{"formula": "WTa₃SSe₇", "sg": "P3m1, No. 156", "xc": "rev-vdW-DF2", "theoretical density [g/cm3]": 8.463, "average nearest-neighbour interatomic distance [Å]": 2.569, "a-axis lattice constant [Å]": 3.395, "unit-cell edge length c [Å]": 25.79, "avg. NN distance at the Ta site (6 neighbors) [Å]": 2.578}
{"formula": "Co₂Ag", "sg": "I4/mcm, No. 140", "xc": "EAM (force field)", "atomic volume [Å³ per atom]": 14.5}